formula & symmetry & functional & result \\
\hline
Sc(AsF6)F2 & Pnma & r2SCAN+rVV10 & volume 14 Å³/atom \\
Ni$_{4}$PSe$_{2}$ & P-3m1 & r2SCAN+rVV10 & density 6.58 g/cm³; cohesive energy 4.50 eV/atom \\
Ti$_{4}$O$_{3}$N$_{2}$ & Pmmn & r²SCAN & energy of formation -2.6 eV/atom \\
Y$_{2}$Fe$_{2}$GaGe$_{2}$Si & P1 & r²SCAN & largest atomic moment 2.66 μB; magnetisation 0.42 T; size of the spin polarisation at Fermi level 13 %; lead of parallel spins over the best other order 8 meV per magnetic atom \\